Computed values

According to DFT-r2SCAN, AgK4S2Te (space group C2, monoclinic) has a magnetic moment per atom of 0.0 Bohr magnetons per atom. According to r²SCAN+U, FeMnNO5Zr2 (space group P31m, trigonal) has a magnetic moment per atom of 0.0 Bohr magnetons per atom. According to DFT-r2SCAN, Mn3RuSc2 (space group P63/mmc, hexagonal) (remark: the magnetic order is undecided) has a magnetic moment per atom of 0.0 Bohr magnetons per atom. According to DFT-r2SCAN, Au3Ni2Y (space group P-3m1, trigonal) (remark: the magnetic order is undecided) has a magnetic moment per atom of 0.0 Bohr magnetons per atom. According to DFT-r2SCAN, Mg3O5Ru (space group Cm, monoclinic) (remark: the magnetic order is undecided) has a magnetic moment per atom of 0.1 Bohr magnetons per atom. At the DFT-r2SCAN level, Cs6BaCl8 (space group Fm-3m) shows a magnetic moment per atom of 0.0 Bohr magnetons per atom. According to DFT-r2SCAN, O6SiW2 (space group R3m, rhombohedral) has a magnetic moment per atom of 0.0 Bohr magnetons per atom. According to r²SCAN+U, Fe3MoO6 (space group P-1, triclinic) has a magnetic moment per atom of 0.0 Bohr magnetons per atom. At the DFT-r2SCAN level, TmB13C (space group Ima2) (remark: 4f moments left out) shows a magnetic moment per atom of 0.0 Bohr magnetons per atom. At the DFT-PBEsol level, AlB2-type CrB2 (space group P6/mmm) shows a magnetic moment per atom of 0.0 Bohr magnetons per atom. At the DFT-r2SCAN level, H2Se3Ti3 (space group P-62m, hexagonal) shows a magnetic moment per atom of 0.2 Bohr magnetons per atom. According to DFT-r2SCAN, potassium bromate (space group R3m, rhombohedral) has a magnetic moment per atom of 0.0 Bohr magnetons per atom.